crystal & space group & system & method & remark & result \\
\hline
CH$_{3}$CH(ads) → CH$_{2}$CH(ads) + H(ads) on Si-terminated Mo$_{5}$Si$_{3}$(110) & - & - & harmonic transition-state theory on RPBE//rev-vdW-DF2 & - & log10 of the rate constant of the forward reaction in s⁻¹ at 200 °C 2.3; log10 of the rate constant of the forward reaction in s⁻¹ at 300 °C 4.1; log10 of the rate constant of the forward reaction in s⁻¹ at 400 °C 5.3; log10 of the reverse rate constant in s⁻¹ at 300 °C, per site at unit coverages 5.1 \\
non-crystalline In–Ga–Zn oxide with [In]:[Ga]:[Zn] = 10:1:1 & - & In atom (bonded to 5 O at 2.07 to 2.28 Å) (the lower in coupling of 2 such), quenched, defect-free, sample ID 1 & HSE06 on r2SCAN geometries & such values missed their lab check, which had only other elements; a learned potential made the glass & ¹¹⁵In NQCC (C_Q) 144 MHz \\
surface reaction MoO$_{2}$Br$_{2}$(ads) + Si(ads) → MoO$_{2}$Br(ads) + SiBr(ads) on Mo(321) & - & - & rev-vdW-DF2 & this method puts whole depositions too far uphill & reaction energy relative to isolated adsorbed species, without coadsorbate interactions 1.58 eV \\
WC & P-6m2 & W migration by the vacancy mechanism, self-diffusion & PBEsol on r2SCAN geometries & not checked against measurements; activation energies built on it missed their lab check & 3D migration barrier 4.06 eV \\
amorphous In-Zn oxide (In:Zn = 1:2) & - & O atom (bonded to 1 In and 3 Zn; 2.33 Å from the defect) at interstitial H (charge -1; as a hydroxyl; nearest metals Zn at 2.5 Å, Zn at 2.5 Å, Zn at 2.7 Å, In at 2.9 Å and Zn at 3.1 Å) & r²SCAN & not checked against measurements; a learned potential made the glass; it may ionize in a larger cell; metals trap two of the electrons, and in HSE06 such forms are almost never as stable as charge +1; includes a lasting rearrangement of the glass; without the cell's charged background, about 0.2 eV higher per unit of positive charge; with the core hole its sign may differ & initial-state O 1s core-level binding energy shift relative to the O average in the defect-free film -0.10 eV; initial-state O 1s core-level binding energy shift relative to the same atom in the defect-free structure -0.17 eV \\
2H-WS2 & P63/mmc & interstitial H next to interstitial H, 2H polytype, at the measured lattice, charge 0, atom: W with 6 S at 2.38 to 2.41 Å, 4.7 Å from the defect & r²SCAN & - & ground-state partial charge on tungsten from Bader analysis 1.36 e; defect-induced change in the Bader charge on tungsten 0.00 e \\
Pd single atom on pristine 1T-phase HfSe$_{2}$ monolayer, free-standing & - & - & HSE06+rVV10 on r2SCAN+rVV10 geometries & not checked against measurements; may not be converged & barrier to cross the sheet from its landing position 2.17 eV \\
clean amorphous InGaZnO$_{4}$ surface & - & C atom (in C2H5O; bonded to 3 H and C) of reacted Si(OEt)4 (split into C6H15O3Si (on O and Zn) and C2H5O (on Zn)), areal coverage of 0.86 per square nanometer & PBEsol ΔSCF on r2SCAN+rVV10 geometries & its lab check passed, but had no case like this; one small patch, and a learned potential made the glass; other products may be lower & BE(C 1s) relative to E$_{vac}$ of the surface prior to adsorption (single-line experimental calibration) 290.11 eV \\
CaPtSb & #62 & r2SCAN-relaxed structure, b < a < c & HSE06 & - & v$_{F}$ (Fermi-surface average) 6.90 ×10⁵ m/s \\
N on O's site in amorphous Ga2O3 & - & at an O site originally bonded to Ga at 1.82 Å, Ga at 1.87 Å, Ga at 2.16 Å & HISS & a learned potential made the glass; not checked against measurements, and a related check on crystals missed; one site in one model & reaction energy for filling the oxygen vacancy with ½N$_{2}$ (charge state 0 → -1, Fermi level at the CBM, negative if favorable) -1.31 eV; reaction energy for filling the oxygen vacancy with ½N$_{2}$ (charge state +2 → -1, Fermi level at the CBM, negative if favorable) -3.29 eV \\
aqueous conversion of [CrCl(H2O)4]⁺ (square pyramidal, quintet) to [CrCl(H2O)5]⁺ (octahedral, quintet) & - & reaction balanced with liquid water & PBE0-D3(BJ)/SMD//B3LYP-D4 with no outer waters & not checked against measurements & standard Gibbs energy change (ΔG°, 25 °C) 5.7 kJ/mol \\
gaseous Ta(GeH3)Cl4⁻ & - & doublet, anion of: tetrachloro(germyl)tantalum & ωB97X-D3(BJ) & - & Ta partial atomic charge (Hirshfeld) 0.34 e; Hirshfeld charge on the germyl ligand -0.27 e; least positive Hirshfeld partial charge among the chlorine atoms -0.31 e; maximum Cl partial atomic charge (Hirshfeld) -0.23 e; net Hirshfeld spin population at the Ta site 0.79; Hirshfeld spin population on the germyl ligand 0.03 \\
Ti5Si3 & P63/mcm & interstitial Li & r²SCAN & not checked against measurements & heat of solution of Li from bulk lithium 1.98 eV \\
SiHF$_{3}$_ad → SiF$_{3}$_ad + H_ad on RhSi(011) (MnP-type, Si-terminated, axes b < a < c) & - & - & harmonic transition-state theory on RPBE//rev-vdW-DF2 & the saddle is mainly another motion than the bond's breaking & log10 of the reverse rate constant in s⁻¹ at 300 °C, per site at unit coverages 5.4; log10 of the fraction of gas-phase collisions with the surface that lead to reaction at 300 °C -6.5 \\
O vacancy with added S near the amorphous HfO$_{2}$/amorphous In$_{2}$O$_{3}$ interface & - & 2.0 angstroms inside the HfO$_{2}$ (amorphous) from interface 1 & HSE06 & one site in one model; a lower structure may be missing; not checked against measurements & passivation reaction energy (negative if exothermic) exchanging atoms with orthorhombic S8 (Fermi level at mid-gap of amorphous In2O3) -1.62 eV; passivation reaction energy ΔE (reactant H$_{2}$S, product H$_{2}$, negative if exothermic), E$_{F}$ at amorphous In$_{2}$O$_{3}$ midgap -1.19 eV \\
amorphous Si3N4 with 4.3 NH2 and 4.3 NH per nm² & - & reaction N-H* + Ru(tmm)(CO)3 → N-Ru(CO)3(tmm·H)* (Ru(tmm)(CO)3 = tricarbonyl(trimethylenemethane)ruthenium) at a full inhibitor layer of methanesulfonic acid (bound by MeSO3H + NH2* → CH3SO3* + NH3; 3.4 per nm²), 1.16 nm² cell, gas at 10 Pa & transition-state theory on optB88-vdW//r2SCAN+rVV10 & not checked against measurements; a higher saddle may lie on the way; from a constrained structure, not a true saddle; its edge-sharing tetrahedra may be unusually reactive; one patch of a glass that a learned potential made; the product can fall back, so it assumes a further step that takes 1 s; the slab has a lower form; the true top may be higher; with estimated vibrations & log10 of the site-normalized net reaction rate in s⁻¹ at 150 °C, with competing channels neglected -26.6; log10 of the site-normalized net reaction rate in s⁻¹ at 250 °C, with competing channels neglected -21.6; log10 of the site-normalized net reaction rate in s⁻¹ at 350 °C, with competing channels neglected -19.4 \\
non-crystalline In–Ga–Zn oxide with [In]:[Ga]:[Zn] = 2:1:3 & - & Zn atom (bonded to 4 O; 3.21 Å from the defect) at an O vacancy (charge 0; the missing O was bonded to 1 In, 1 Ga and 2 Zn; nearest metals Ga at 1.7 Å, In at 1.9 Å, Zn at 2.0 Å, Zn at 2.6 Å and Ga at 2.8 Å) & HSE06 on r2SCAN geometries & such values missed their lab check; a learned potential made the glass; it may ionize in a larger cell & ⁶⁷Zn NQCC (C_Q) 18.2 MHz \\
clean Ru(0001) & - & Si atom (in ClSi; bonded to Cl, and to 3 Ru of the surface) of reacted SiCl2 (split into ClSi (on Ru) and Cl (on Ru)), areal coverage of 0.99 per square nanometer & r2SCAN ΔSCF on r2SCAN+rVV10 geometries & its lab check passed, but had no case like this; other products may be lower & E$_{B}$(Si 2p3/2) (E$_{F}$ = 0, calibrated to one experimental line) 99.35 eV \\
gaseous WH2F3 & - & name: trifluorodihydridotungsten & ωB97M-V without VV10//ωB97X-D3(BJ) & not checked against measurements & electronic contribution to the mean static polarizability 6.43 Å^3 \\
Ge(100)-p(2×2) + 1.6 HCl/nm², adsorbed on the bare buckled-dimer surface & - & removal of one surface atom as GeCl(g), 1.28 nm² supercell & rev-vdW-DF2//r2SCAN+rVV10 & not checked against measurements; an upper bound & energy required for removal at the least strongly held site found, any ligands being taken from the surface 4.21 eV \\
Gd–Ti co-doped polar o-phase ZrO$_{2}$ (Pca2_1) with Gd on 6.25% and Ti on 3.12% of cation sites, compensated by vacancies on 1.56% of O sites & - & zero pressure, single Zr$_{29}$Gd$_{2}$TiO$_{63}$ SQS realization, lowest switching path found with all atoms free to move independently, 32 f.u. & r²SCAN & not checked against measurements & energy barrier to polarisation reversal, ΔE$_{b}$ 13.5 meV per formula unit \\
threefold-coordinated Si atom (two Si neighbors, one Ge neighbor, one dangling bond) near the interface of nitrided SiO$_{2}$ on Si$_{0.75}$Ge$_{0.25}$(110) strained to the in-plane lattice constant of Si & - & 0.9 Å into the Si0.75Ge0.25 from interface 2, total charge 0, reaction: Si• + H2 → Si-H + H & RPBE + transition-state theory with a kT/h prefactor & one path at one site in one model; the released atom ends up bonded, not free; the same calculation in HSE06 missed its lab check & log10(k$_{forward}$ [s⁻¹]), ZPE included, at 125 °C 1.9; log10(k$_{forward}$ [s⁻¹]), ZPE included, at 400 °C 6.6; common logarithm of the zero-point-corrected back-reaction rate in s⁻¹ at 125 °C 8.9; common logarithm of the zero-point-corrected back-reaction rate in s⁻¹ at 400 °C 10.8 \\
carbon & #227 & C primary knock-on atom (PKA), struck atom bonded to 4 C, 56.3 eV transferred, single event, 184 atoms per cell, 0 K, initial momentum along [-1 -0.48 0.9], 16° off the direction to a bonded atom, C lying 1.5 Å downrange at a lateral offset of 0.4 Å & r2SCAN molecular dynamics & - & distance between the recoiling atom and its original site 24.69 fs into the recoil 1.87 angstrom; distance between the recoiling atom and its original site 35.97 fs into the recoil 1.88 angstrom; distance between the recoiling atom and its original site 53.67 fs into the recoil 1.49 angstrom; distance between the recoiling atom and its original site 79.98 fs into the recoil 1.20 angstrom; distance between the recoiling atom and its original site 121.56 fs into the recoil 2.13 angstrom; distance between the recoiling atom and its original site 180.85 fs into the recoil 2.01 angstrom \\
unmodified ($\bar{1}$11) face of monoclinic-phase ZrO$_{2}$ & - & reaction Zr* + Hacac(g) → Zr(acac)* + H* (on O) at a top Zr atom (originally bonded to 6 O), 1.33 nm² supercell & HSE06-D3(BJ)//r2SCAN+rVV10 & not checked against measurements & ΔE$_{uptake}$ of the ligand -2.64 eV \\
gaseous H2CN & - & name: methaniminyl radical & ωB97X-D3(BJ) & - & Hirshfeld group charge of CH$_{2}$ 0.17 e; N partial atomic charge (Hirshfeld) -0.17 e; sum of Hirshfeld atomic spin populations over the CH$_{2}$ group 0.17; net Hirshfeld spin population at the N site 0.83 \\
magnesium monoxide & #225 & shear plane (001), shear direction [100], remaining stresses zero & r²SCAN & - & lowest phonon frequency on a small supercell's q-grid at shear strain γ = 21% (zone-center acoustic modes omitted, negative for an unstable mode) 3.83 THz \\
tetragonal rutile tin(IV) oxide & - & W$_{\mathrm{Sn}}$, μ$_{tot}$(q = +2) = 0 μB, μ$_{tot}$(q = +1) = 1 μB & HISS & - & mass-weighted structural difference ΔQ = (Σ m$_{i}$ ΔR_i²)^½ between charge states +2 and +1 1.95 amu^½ Å; maximum displacement of any atom between the q = +2 and q = +1 geometries 0.10 angstrom \\
gas-phase reaction [InBr3]2 → 2 InBr3 & - & - & PBE0-D3(BJ) & - & dissociation enthalpy ΔH at 298 K 110.5 kJ/mol; reaction entropy at 298 K and 1 bar 172 J/(mol K) \\
wurtzite-type Al$_{0.67}$Sc$_{0.33}$N containing 2.08 at.% substitutional phosphorus on an anion basis & - & unstressed, disorder represented by a single Al$_{32}$Sc$_{16}$PN$_{47}$ quasirandom cell & r2SCAN+rVV10 & - & effective coordination number of P 4.1; d$_{mean}$(P), bond length 2.327 angstrom \\
Ir(111) surface with a 1/4 ML (2×2) oxygen overlayer in fcc hollow sites & - & surface Ir atom (bonded to O and 9 Ir, and to Sn of the adsorbate; 1.2 Å below the adsorbate-free surface's top heavy atom) beside intact adsorbed Sn(NMe2)4, areal coverage of 0.98 per square nanometer & PBEsol ΔSCF on r2SCAN+rVV10 geometries & its lab check passed, but had no case like this; partly dissociated, with a bond stretched by over 18% & E$_{B}$(Ir 4f7/2) (E$_{F}$ = 0, calibrated to one experimental line) 60.75 eV; E$_{B}$(Ir 4f7/2) − E$_{B}$(substrate Ir 4f7/2) -0.06 eV \\
gaseous Sn(dmamp)⁻ & - & rearranged, anion of: (1-dimethylamino-2-methyl-2-propoxo)tin & ωB97M-V//ωB97X-D3(BJ) & - & spin multiplicity of the ground state 3 \\
one Cl2 molecule on free-standing monolayer h-BN with a six-atom hole (one ring) whose 6 rim atoms each carry one H & - & - & RPBE-D3(0) on r2SCAN+rVV10 geometries & r2SCAN+rVV10 missed its lab check on the few such cases measured; bonds of the sheet break open; the molecule pulls one of the sheet's atoms from its place; HCl comes free of the sheet; one such state, which may not be the lowest & energy relative to the free gas (dissociated) -2.53 eV \\